Simulation summary

Crystal	Symmetry	Case	Theory	Remark	Result
InGa5P3As3	P3m1	Pb substitutional on In (PbIn), 1 out of 4	PBEsol	-	lattice parameter a 3.970 Å; c 19.71 Å; avg. dopant–NN distance (4 neighbors) 2.660 Å; ΔV/V (per-atom volumes) 1.017 %
Lu2SiO5	P21/c	Ni substituting for Si, 1 in 4	HSE06	-	ΔE_sub 8.40 eV
Mg4Pd5Au4	C2/m	-	HSE06	-	ΔEf -0.62 eV atom⁻¹
BeMg3S4	I-42m	-	PBEsol	doubtful: it relaxed to a cell whose proportions differ from the given one's by over 8%	cell volume per atom 20.2 Å³ per atom